{"compound": "trigonal ordered Ga0.75Al0.25As", "space_group": "P3m1", "system": "Va_As (q = 0) (site 1 of 4), relative to the pure elements, supercell of 32 atoms", "method": "DFT-r2SCAN", "ΔE_f [eV]": 4.19}
{"compound": "monoclinic WIr3O8", "space_group": "P2/m", "method": "PET-OMat-S (machine-learned potential)", "volume per atom [Å³/atom]": 11.3}
{"compound": "WMoS4", "space_group": "P-6m2", "system": "Fe substituting for Mo, 1 in 4", "method": "MACE-MPA-0 (machine-learned potential)", "remark": "doubtful: it includes the strain energy of another functional's geometry", "substitutional energy [eV]": 2.38}
{"compound": "monoclinic ordered Sb2Se0.5Te2.5", "space_group": "C2/m", "system": "(010) face, slab thickness = 8.5 Å", "method": "DFT-PBE", "remark": "doubtful: it includes the strain energy of another functional's geometry", "surface energy σ [J/m²]": 0.37}
{"compound": "orthorhombic W3GeSi5", "space_group": "Fmm2", "system": "(100) face, slab thickness = 9.1 Å", "method": "DFT-PBEsol", "density of electronic states g(E) within roughly 0.2 eV on either side of the Fermi level [states/eV per atom]": 0.541}
{"compound": "Cd3Se2Te", "space_group": "P-3m1", "system": "Br substituting for Te, 1 in 4", "method": "DFT-r2SCAN", "length of lattice vector a [angstrom]": 4.109, "lattice constant c [angstrom]": 10.10, "average distance from the dopant site to its 6 nearest neighbors [angstrom]": 3.051, "relative change in volume per atom [%]": -0.407}
{"compound": "rhombohedral IrAl", "space_group": "R-3m", "method": "DFT-PBE", "direction-averaged ω_p [eV]": 4.311, "in-plane Drude plasma frequency [eV]": 4.305, "Drude plasma energy ħω_p along the c axis [eV]": 4.323, "direction-averaged resistivity scaling figure of merit (ρ_0λ) [10⁻¹⁶ Ω m²]": 23.24, "in-plane ρλ product [10⁻¹⁶ Ω m²]": 23.19, "ρλ along the c-axis [10⁻¹⁶ Ω m²]": 23.34}
{"compound": "HfZrO4", "space_group": "P21/m", "method": "DFT-PBEsol", "volume per atom [Å³/atom]": 11.0}